Crystal  System  Method  Remark  Result
P6_3mc ZnO with a substitutional Cd_Zn concentration of 5.9×10²⁰ cm⁻³ (1.39% of Zn sites)  periodic array of neutral dopants, at the undoped r2SCAN lattice, no spin-orbit coupling  DFT (r2SCAN)  not checked against measurements  relative conduction band velocity at E$_F$ assuming one electron per dopant (doped over undoped, with the dopant-array band-folding correction) 1; conduction-band unfolding weight at the nominal Fermi energy for one electron per impurity 99 %; Cd-projected weight of the conduction band at the E$_F$ expected for one electron per dopant 1.6 %; host CB weight on the substitution site before doping (at E$_F$ for one electron per dopant) 0.6 %
GaP (F-43m) with Ge on 1.56% of the P sites (3.9×10²⁰ cm⁻³)  periodic array of neutral dopants, at the undoped r2SCAN lattice, no spin-orbit coupling  DFT (r2SCAN)  not checked against measurements; the mass is rough, as the band is strongly mixed  folding-corrected band slope dE/dk at the Fermi surface relative to the undoped band's 0.88
Si-doped BAs (F-43m, 3.12% of B sites substituted, 1.1×10²¹ cm⁻³)  periodic array of neutral dopants, at the undoped r2SCAN lattice, no spin-orbit coupling  DFT (r2SCAN)  not checked against measurements  folding-corrected band slope dE/dk at the Fermi surface relative to the undoped band's 0.98; spectral weight of the unfolded band at the Fermi surface 96 %; projection of the band onto Si atoms at the Fermi surface 4.7 %; percentage contribution of the replaced atom to the undoped band at the Fermi level 1.4 %
c-Ge (Fd-3m) containing 1.4×10²¹ V atoms per cm³ on lattice sites (3.12 at.%)  periodic array of neutral dopants, at the undoped r2SCAN lattice, no spin-orbit coupling, conduction band edge taken at L  HSE06 on r2SCAN geometries  not checked against measurements  folding-corrected band slope dE/dk at the Fermi surface relative to the undoped band's 0.79; spectral weight of the unfolded band at the Fermi surface 72 %; projection of the band onto V atoms at the Fermi surface 11 %; percentage contribution of the replaced atom to the undoped band at the Fermi level 3.1 %
4H-SiC:Mg (P63mc, [Mg] = 3.0×10²¹ cm⁻³, 6.25% of C sites)  periodic array of neutral dopants, site beside 4 Si (quasi-cubic), at the undoped r2SCAN lattice, site symmetry 1, no spin-orbit coupling  LAK on r2SCAN geometries  not checked against measurements; the structure may be peculiar to so small a cell; another form is close in energy, and other methods may prefer it  ratio of doped to undoped valence-band velocity, folding-corrected, at the level for one hole per dopant 0.81; retained unfolding weight (valence band, at the level for 1 hole per dopant) 63 %; percentage of valence-band character on Mg at the hole Fermi level for one hole per dopant 0.1 %; percentage of valence-band character on the replaced atom in the pristine host at the Fermi energy set by one hole per dopant 4.3 %
SnO$_2$ (space group P42/mnm) with 1.04% of the O atoms replaced by S (5.7×10²⁰ cm⁻³)  periodic array of neutral dopants, at the undoped r2SCAN lattice, site symmetry m, no spin-orbit coupling  DFT (r2SCAN)  not checked against measurements; another form is close in energy, and other methods may prefer it  relative conduction band velocity at E$_F$ assuming one electron per dopant (doped over undoped, with the dopant-array band-folding correction) 0.99; conduction-band unfolding weight at the nominal Fermi energy for one electron per impurity 98 %; S-projected weight of the conduction band at the E$_F$ expected for one electron per dopant 0.8 %; host CB weight on the substitution site before doping (at E$_F$ for one electron per dopant) 0.5 %
Ge-substituted InAlP$_2$ (P-4m2, 12.5% of the Al sublattice, dopant concentration 1.4×10²¹ cm⁻³)  ordered alloy, periodic array of neutral dopants, at the undoped r2SCAN lattice, no spin-orbit coupling  LAK on r2SCAN geometries  not checked against measurements  relative conduction band velocity at E$_F$ assuming one electron per dopant (doped over undoped, with the dopant-array band-folding correction) 0.96; conduction-band unfolding weight at the nominal Fermi energy for one electron per impurity 90 %; Ge-projected weight of the conduction band at the E$_F$ expected for one electron per dopant 10 %; host CB weight on the substitution site before doping (at E$_F$ for one electron per dopant) 2.8 %
Si3Ge (P-4m2) with Be on 2.08% of the Si sites (7.5×10²⁰ cm⁻³)  ordered alloy, periodic array of neutral dopants, site beside 2 Si and 2 Ge, at the undoped r2SCAN lattice, site symmetry mm2, no spin-orbit coupling  HSE06 on r2SCAN geometries  not checked against measurements; another form is close in energy, and other methods may prefer it  folding-corrected band slope dE/dk at the Fermi surface relative to the undoped band's 0.97; spectral weight of the unfolded band at the Fermi surface 82 %; projection of the band onto Be atoms at the Fermi surface 5.4 %; percentage contribution of the replaced atom to the undoped band at the Fermi level 1.4 %
AlP (F-43m) with Te on 3.12% of the P sites (7.6×10²⁰ cm⁻³)  periodic array of neutral dopants, at the undoped r2SCAN lattice, no spin-orbit coupling  HSE06 on r2SCAN geometries  not checked against measurements  folding-corrected band slope dE/dk at the Fermi surface relative to the undoped band's 1.04; spectral weight of the unfolded band at the Fermi surface 87 %; projection of the band onto Te atoms at the Fermi surface 3.1 %; percentage contribution of the replaced atom to the undoped band at the Fermi level 1.4 %
Be-doped GaSb (F-43m, 6.25% of Ga sites substituted, 1.1×10²¹ cm⁻³)  periodic array of neutral dopants, at the undoped r2SCAN+rVV10 lattice, no spin-orbit coupling  LAK on r2SCAN geometries  not checked against measurements  folding-corrected band slope dE/dk at the Fermi surface relative to the undoped band's 0.99; spectral weight of the unfolded band at the Fermi surface 99 %; projection of the band onto Be atoms at the Fermi surface 1.4 %; percentage contribution of the replaced atom to the undoped band at the Fermi level 1.5 %
Ga-site-doped GaSb (F-43m) with 5.5×10²⁰ Zn atoms per cm³ (3.12% of that sublattice)  periodic array of neutral dopants, at the undoped r2SCAN+rVV10 lattice, no spin-orbit coupling  DFT (r2SCAN)  not checked against measurements  folding-corrected band slope dE/dk at the Fermi surface relative to the undoped band's 1; spectral weight of the unfolded band at the Fermi surface 97 %; projection of the band onto Zn atoms at the Fermi surface 1.4 %; percentage contribution of the replaced atom to the undoped band at the Fermi level 0.7 %
In$_2$O$_3$ (space group Ia-3) with 4.17% of the O atoms replaced by I (1.9×10²¹ cm⁻³)  periodic array of neutral dopants, at the undoped r2SCAN lattice, no spin-orbit coupling  TASK on r2SCAN geometries  not checked against measurements  folding-corrected band slope dE/dk at the Fermi surface relative to the undoped band's 0.97; spectral weight of the unfolded band at the Fermi surface 87 %; projection of the band onto I atoms at the Fermi surface 3.1 %; percentage contribution of the replaced atom to the undoped band at the Fermi level 1.9 %
cubic BN (F-43m) with O/(O+N) = 1.56% (1.3×10²¹ cm⁻³)  periodic array of neutral dopants, at the undoped r2SCAN lattice, no spin-orbit coupling  HSE06 on r2SCAN geometries  not checked against measurements; the mass is rough, as the band is strongly mixed  folding-corrected band slope dE/dk at the Fermi surface relative to the undoped band's 0.99
Si-substituted GaAlAs$_2$ (P-4m2, 12.5% of the Ga sublattice, dopant concentration 1.4×10²¹ cm⁻³)  ordered alloy, periodic array of neutral dopants, at the undoped r2SCAN lattice, no spin-orbit coupling  LAK on r2SCAN geometries  not checked against measurements  folding-corrected band slope dE/dk at the Fermi surface relative to the undoped band's 1; spectral weight of the unfolded band at the Fermi surface 87 %; projection of the band onto Si atoms at the Fermi surface 11 %; percentage contribution of the replaced atom to the undoped band at the Fermi level 6.1 %
R-3c α-Ga$_2$O$_3$ with 1.56% Sn_Ga (Sn concentration 6.5×10²⁰ cm⁻³)  periodic array of neutral dopants, at the undoped r2SCAN lattice, no spin-orbit coupling  DFT (r2SCAN)  not checked against measurements  folding-corrected band slope dE/dk at the Fermi surface relative to the undoped band's 0.99; spectral weight of the unfolded band at the Fermi surface 96 %; projection of the band onto Sn atoms at the Fermi surface 3.2 %; percentage contribution of the replaced atom to the undoped band at the Fermi level 0.8 %
Si-site-doped SiGe (F-43m) with 3.7×10²⁰ S atoms per cm³ (1.56% of that sublattice)  ordered alloy, periodic array of neutral dopants, at the undoped r2SCAN lattice, site symmetry -43m, no spin-orbit coupling  LAK on r2SCAN geometries  not checked against measurements; another form is close in energy, and other methods may prefer it; its carriers are neither clearly free nor bound  relative conduction band velocity at E$_F$ assuming one electron per dopant (doped over undoped, with the dopant-array band-folding correction) 0.95; conduction-band unfolding weight at the nominal Fermi energy for one electron per impurity 75 %; S-projected weight of the conduction band at the E$_F$ expected for one electron per dopant 4.0 %; host CB weight on the substitution site before doping (at E$_F$ for one electron per dopant) 0.7 %
BAs (F-43m) with Se on 1.56% of the As sites (5.7×10²⁰ cm⁻³)  periodic array of neutral dopants, at the undoped r2SCAN lattice, no spin-orbit coupling  HSE06 on r2SCAN geometries  not checked against measurements  folding-corrected band slope dE/dk at the Fermi surface relative to the undoped band's 0.97; spectral weight of the unfolded band at the Fermi surface 81 %; projection of the band onto Se atoms at the Fermi surface 5.5 %; percentage contribution of the replaced atom to the undoped band at the Fermi level 0.9 %
chlorine-doped cubic-phase SrTiO$_3$ (Pm-3m) (Cl on 1.23% of O sites, 6.2×10²⁰ Cl atoms per cm³)  periodic array of neutral dopants, at the undoped r2SCAN lattice, no spin-orbit coupling  LAK on r2SCAN geometries  not checked against measurements; forms that distort the whole host were lower  folding-corrected band slope dE/dk at the Fermi surface relative to the undoped band's 0.99; spectral weight of the unfolded band at the Fermi surface 96 %; projection of the band onto Cl atoms at the Fermi surface 0.1 %; percentage contribution of the replaced atom to the undoped band at the Fermi level 0.0 %
Zn2SnO4 (P4122) with Ta on 6.25% of the Sn sites (7.7×10²⁰ cm⁻³)  periodic array of neutral dopants, at the undoped r2SCAN lattice, no spin-orbit coupling  TASK on r2SCAN geometries  not checked against measurements  folding-corrected band slope dE/dk at the Fermi surface relative to the undoped band's 0.98; spectral weight of the unfolded band at the Fermi surface 96 %; projection of the band onto Ta atoms at the Fermi surface 1.2 %; percentage contribution of the replaced atom to the undoped band at the Fermi level 1.5 %
AlAs (F-43m) with C on 6.25% of the Al sites (1.4×10²¹ cm⁻³)  periodic array of neutral dopants, at the undoped r2SCAN lattice, no spin-orbit coupling  TASK on r2SCAN geometries  not checked against measurements  relative conduction band velocity at E$_F$ assuming one electron per dopant (doped over undoped, with the dopant-array band-folding correction) 0.91; conduction-band unfolding weight at the nominal Fermi energy for one electron per impurity 61 %; C-projected weight of the conduction band at the E$_F$ expected for one electron per dopant 21 %; host CB weight on the substitution site before doping (at E$_F$ for one electron per dopant) 3.8 %
P6_3mc InN with a substitutional Te_N concentration of 8.9×10²⁰ cm⁻³ (2.78% of N sites)  periodic array of neutral dopants, at the undoped r2SCAN lattice, no spin-orbit coupling  DFT (r2SCAN)  not checked against measurements  folding-corrected band slope dE/dk at the Fermi surface relative to the undoped band's 1; spectral weight of the unfolded band at the Fermi surface 94 %; projection of the band onto Te atoms at the Fermi surface 1.3 %; percentage contribution of the replaced atom to the undoped band at the Fermi level 1.7 %
4H-SiC:Mg (P63mc, [Mg] = 1.3×10²¹ cm⁻³, 2.78% of Si sites)  periodic array of neutral dopants, site beside 4 C (quasi-cubic), at the undoped r2SCAN lattice, site symmetry 3m, no spin-orbit coupling  DFT (r2SCAN)  not checked against measurements; another form is close in energy, and other methods may prefer it  ratio of doped to undoped valence-band velocity, folding-corrected, at the level for one hole per dopant 0.84; retained unfolding weight (valence band, at the level for 1 hole per dopant) 66 %; percentage of valence-band character on Mg at the hole Fermi level for one hole per dopant 1.4 %; percentage of valence-band character on the replaced atom in the pristine host at the Fermi energy set by one hole per dopant 0.8 %
GaN (space group P63mc) doped with 1.2×10²¹ cm⁻³ Al (2.78% of the Ga sublattice)  periodic array of neutral dopants, at the undoped r2SCAN lattice, no spin-orbit coupling  LAK on r2SCAN geometries  not checked against measurements  relative conduction band velocity at E$_F$ assuming one electron per dopant (doped over undoped, with the dopant-array band-folding correction) 1; conduction-band unfolding weight at the nominal Fermi energy for one electron per impurity 100 %; Al-projected weight of the conduction band at the E$_F$ expected for one electron per dopant 0.4 %; host CB weight on the substitution site before doping (at E$_F$ for one electron per dopant) 1.0 %
Pb-doped 4H-SiC (P6₃mc, 1.56% of Si sites substituted, 7.6×10²⁰ cm⁻³)  periodic array of neutral dopants, site beside 4 C (hexagonal), at the undoped r2SCAN lattice, site symmetry 3m, no spin-orbit coupling  DFT (r2SCAN)  not checked against measurements; another form is close in energy, and other methods may prefer it  relative conduction band velocity at E$_F$ assuming one electron per dopant (doped over undoped, with the dopant-array band-folding correction) 1.01; conduction-band unfolding weight at the nominal Fermi energy for one electron per impurity 96 %; Pb-projected weight of the conduction band at the E$_F$ expected for one electron per dopant 1.0 %; host CB weight on the substitution site before doping (at E$_F$ for one electron per dopant) 1.2 %
γ-InSe (R3m) doped with Zn on 2% of the In sites (3.4×10²⁰ cm⁻³)  bulk layered crystal, periodic array of neutral dopants, site beside 3 Se and 1 In (in its layer's lower half, along z), at the undoped r2SCAN+rVV10 lattice, site symmetry 3m, no spin-orbit coupling  r2SCAN on r2SCAN+rVV10 geometries  not checked against measurements; another form is close in energy, and other methods may prefer it  folding-corrected band slope dE/dk at the Fermi surface relative to the undoped band's 0.98; spectral weight of the unfolded band at the Fermi surface 83 %; projection of the band onto Zn atoms at the Fermi surface 2.6 %; percentage contribution of the replaced atom to the undoped band at the Fermi level 0.6 %
P-4m2 InAlP$_2$ with 6.8×10²⁰ Si atoms/cm³ occupying 6.25% of the Al positions  ordered alloy, periodic array of neutral dopants, at the undoped r2SCAN lattice, no spin-orbit coupling  DFT (r2SCAN)  not checked against measurements  folding-corrected band slope dE/dk at the Fermi surface relative to the undoped band's 0.90; spectral weight of the unfolded band at the Fermi surface 83 %; projection of the band onto Si atoms at the Fermi surface 6.6 %; percentage contribution of the replaced atom to the undoped band at the Fermi level 1.2 %
P6_3mc AlN with a substitutional O_N concentration of 6.7×10²⁰ cm⁻³ (1.39% of N sites)  periodic array of neutral dopants, at the undoped r2SCAN lattice, no spin-orbit coupling  TASK on r2SCAN geometries  not checked against measurements  folding-corrected band slope dE/dk at the Fermi surface relative to the undoped band's 0.78; spectral weight of the unfolded band at the Fermi surface 72 %; projection of the band onto O atoms at the Fermi surface 5.1 %; percentage contribution of the replaced atom to the undoped band at the Fermi level 0.8 %
Si-doped GaSb (F-43m, 6.25% of Sb sites substituted, 1.1×10²¹ cm⁻³)  periodic array of neutral dopants, at the undoped r2SCAN+rVV10 lattice, no spin-orbit coupling  DFT (r2SCAN)  not checked against measurements  folding-corrected band slope dE/dk at the Fermi surface relative to the undoped band's 0.99; spectral weight of the unfolded band at the Fermi surface 99 %; projection of the band onto Si atoms at the Fermi surface 2.8 %; percentage contribution of the replaced atom to the undoped band at the Fermi level 4.7 %
P-site-doped InP (F-43m) with 6.1×10²⁰ As atoms per cm³ (3.12% of that sublattice)  periodic array of neutral dopants, at the undoped r2SCAN+rVV10 lattice, no spin-orbit coupling  DFT (r2SCAN)  not checked against measurements  relative conduction band velocity at E$_F$ assuming one electron per dopant (doped over undoped, with the dopant-array band-folding correction) 1; conduction-band unfolding weight at the nominal Fermi energy for one electron per impurity 100 %; As-projected weight of the conduction band at the E$_F$ expected for one electron per dopant 1.1 %; host CB weight on the substitution site before doping (at E$_F$ for one electron per dopant) 1.2 %
α-Ga2O3 (R-3c) with Sb on 3.12% of the Ga sites (1.3×10²¹ cm⁻³)  periodic array of neutral dopants, at the undoped r2SCAN lattice, no spin-orbit coupling  LAK on r2SCAN geometries  not checked against measurements  relative conduction band velocity at E$_F$ assuming one electron per dopant (doped over undoped, with the dopant-array band-folding correction) 0.94; conduction-band unfolding weight at the nominal Fermi energy for one electron per impurity 86 %; Sb-projected weight of the conduction band at the E$_F$ expected for one electron per dopant 2.4 %; host CB weight on the substitution site before doping (at E$_F$ for one electron per dopant) 1.7 %
2H-stacked MoTe$_2$ (P63/mmc) in which niobium substitutes for 4.17% of the molybdenum atoms (impurity density 5.4×10²⁰ cm⁻³)  bulk layered crystal, periodic array of neutral dopants, at the undoped r2SCAN+rVV10 lattice, no spin-orbit coupling  TASK on r2SCAN+rVV10 geometries  not checked against measurements  folding-corrected band slope dE/dk at the Fermi surface relative to the undoped band's 0.93; spectral weight of the unfolded band at the Fermi surface 80 %; projection of the band onto Nb atoms at the Fermi surface 5.8 %; percentage contribution of the replaced atom to the undoped band at the Fermi level 3.0 %
Ga-site-doped GaP (F-43m) with 7.7×10²⁰ Mg atoms per cm³ (3.12% of that sublattice)  periodic array of neutral dopants, at the undoped r2SCAN lattice, no spin-orbit coupling  TASK on r2SCAN geometries  not checked against measurements  folding-corrected band slope dE/dk at the Fermi surface relative to the undoped band's 0.94; spectral weight of the unfolded band at the Fermi surface 93 %; projection of the band onto Mg atoms at the Fermi surface 0.6 %; percentage contribution of the replaced atom to the undoped band at the Fermi level 0.8 %